Simulation summary

Q: What does r2SCAN give for monoclinic Mg2V2O7 (magnesium pyrovanadate) in #12?
A: The lattice parameter a is 6.378 Å, the cell parameter along the b axis is 8.611 Å, the c-axis lattice parameter is 4.940 Å, the ρ is 3.290 g cm⁻³, the nearest-neighbor distance averaged over all atoms is 1.773 Å and the β (conventional cell) is 102.5 deg.
Experimentally, Mg2V2O7 (triclinic, P-1) has a density of 3.1 g/cm³ (observed density).

Task: estimate the LDA result for TaRuNiCu in Pmmm (-2.4% biaxial strain in the (001) plane).
Answer: mean atomic volume 12 Å³/atom

Q: What does PBEsol give for PbHOBr in P63mc?
A: The mean atomic volume is 20 Å³/atom.

Q: What does r2SCAN give for monoclinic Co2NiSi3P6 in #5 (-1.2% (010) biaxial strain)?
A: The longest Ni–neighbour distance in the first coordination sphere is 2.174 Å and the ε_⊥ (normal to the (010) plane) is 1.608 %.

Task: estimate the AM05 result for orthorhombic Ca2MgPd2 in #71.
Answer: density of electronic states g(E) within roughly 0.2 eV on either side of the Fermi level 0.420 states/eV per atom

Task: estimate the MACE-MPA-0 (machine-learned potential) result for trigonal CaVZnF6 in #149 (+3.6% (0001) biaxial strain).
Answer: total energy per atom referenced to zero strain 10.69 meV/atom and ⟨σ_∥⟩ (tension positive) 3.631 GPa

Task: estimate the HSEsol result for rhombohedral BaSrIrGa in #160.
Answer: mean atomic volume 34 Å³/atom

Q: What does r2SCANh give for rhombohedral CsLi2P in #166 (in the CsLi2As lattice)?
A: The calculated band gap E_g is 1.5 eV.

Q: What does r2SCAN give for D019 Mn3Ge (+2.4% (0001) biaxial strain)?
A: The density of electronic states g(E) within roughly 0.2 eV on either side of the Fermi level is 0.746 states/eV per atom, the spin polarization near E_F is -40.27 %, the maximum site-projected spin moment is 3.724 Bohr magnetons, the total energy per atom referenced to zero strain is 6.273 meV/atom and the ⟨σ_∥⟩ (tension positive) is 2.724 GPa.
Experimentally, unstrained Mn3Ge (hexagonal, P63/mmc) has an ordered moment of 2 μB (for Mn, neutron diffraction).

Q: What does PBEsol+D4 give for cubic ordered Mg0.75Hg0.25S in #215 (+1% (110) biaxial strain)?
A: The total (electronic + ionic) dielectric constant is 9.

Q: What does HISS+SOC give for tetragonal ordered Pt3In0.5Al0.5 in #123?
A: The density of electronic states g(E) within roughly 0.2 eV on either side of the Fermi level is 0.487 states/eV per atom.

Task: estimate the HSE06 result for CaMgC3 in Pmn21.
Answer: calculated band gap E_g 2.0 eV

Q: What does PBEsol give for MgSnPAs in Cc?
A: The mean atomic volume is 26 Å³/atom.

Task: estimate the PET-OMat-S (machine-learned potential) result for Be2SnSiAs4 in I-4 (+0.8% biaxial strain in the (110) plane).
Answer: min. optical phonon freq. at Γ (imag. as negative) 92.50 cm⁻¹

Task: estimate the r2SCAN result for monoclinic AgGeSiP3 in #8.
Answer: mean atomic volume 20 Å³/atom

Q: What does DD-RSH-CAM give for trigonal GaAl2P3 in #156?
A: The calculated band gap E_g is 2.3 eV.